Simulation summary

Task: estimate the HSEsol result for Al$_{2}$Sc$_{6}$NO [#225].
Answer: lowest optical-branch frequency at the BZ center (negative for an imaginary mode) 128.8 cm⁻¹

Q: What does rev-vdW-DF2 give for PtNbTa$_{2}$ [#225]?
A: The lowest optical-branch frequency at the BZ center (negative for an imaginary mode) is 118.9 cm⁻¹.

Task: estimate the PET-OMat-S (machine-learned potential) result for MoWGe4 [Cmmm].
Answer: lowest optical-branch frequency at the BZ center (negative for an imaginary mode) 120.3 cm⁻¹

Task: estimate the PET-MAD-S 1.6 (machine-learned potential) result for ordered Sn$_{0.0625}$Ge$_{0.75}$Si$_{0.1875}$ [#156] (+3% biaxial strain in the (0001) plane, other dimensions held).
Answer: lowest optical-branch frequency at the BZ center (negative for an imaginary mode) 30.22 cm⁻¹